r2SCAN run on Hf3SiO (Cmcm) finished: density = 12.18 g/cm³, mean distance to the nearest neighbour = 2.351 Å, lattice constant a = 3.434 Å, lattice constant b = 11.00 Å, lattice constant c = 8.369 Å, mean distance from the Hf site to its 2 nearest neighbours = 2.304 Å
LDA run on Ti₄CoRh (P4/mmm) (remark: doubtful: it includes the strain energy of another functional's geometry) finished: formation energy = -0.48 eV per atom
PET-OMAD-S (machine-learned potential) run on Ca₂GeSe₄ (P2₁/m) finished: lowest optical phonon at the zone centre (negative if imaginary) = -67.19 cm⁻¹
r2SCAN run on Au₄Ga₃Bi₃ (P3m1), (0001)-plane biaxial strain: +1% finished: strain normal to the (0001) plane = -1.302 %
PBEsol run on ordered CdS₀.₂₅Te₀.₇₅ (P4̄3m) finished: mean electron effective mass = 0.05 electron masses
PBEsol run on L12 Pt₃Al, (111)-plane biaxial strain: +1% finished: density of states within about 0.2 eV of the Fermi level = 0.667 states/eV per atom, mean Fermi velocity = 3.836 10⁵ m/s, energy relative to the unstrained cell = 3.593 meV/atom, mean in-plane stress, positive in tension = 4.327 GPa
r2SCAN run on Mg₅PdIn₂ (I4/mmm), (001)-plane biaxial strain: -0.5% finished: energy relative to the unstrained cell = 0.264 meV/atom, mean in-plane stress, positive in tension = -0.391 GPa
PBEsol run on RuNi₄Al₅ (P4/mmm) finished: volume = 12.1 Å³ per atom
GAM run on ordered CuAl₀.₅Ga₀.₅O₂ (R3̄m) finished: mean electron effective mass = 0.48 electron masses
PET-OMat-S (machine-learned potential) run on Ti₄CrMoPt₂ (P4/mmm), using the Ti₄CrMoCo₂ cell parameters finished: bulk modulus = 252 GPa
PET-OMat-S (machine-learned potential) run on LiCaFeO₃ (C2) finished: bulk modulus = 101 GPa
rev-vdW-DF2 run on Mo₃VSe₃Te₅ (P3m1), under an applied pressure of 6 GPa finished: volume = 21.1 Å³ per atom
r2SCAN run on InGa₂Sc₃N₆ (Amm2), (001)-plane biaxial strain: -1% finished: mean electron effective mass = 0.14 electron masses
r2SCAN run on MgPd₆Al (P4/mmm) finished: formation energy = -0.54 eV per atom
MS1 run on LiFeF₆ (R3̄) (remark: doubtful) finished: mean electron effective mass = 7.18 electron masses
PET-MAD-S 1.6 (machine-learned potential) run on KRbSe2O8F2 (P1), -2% biaxial strain in the (010) plane finished: volume = 15.8 Å³ per atom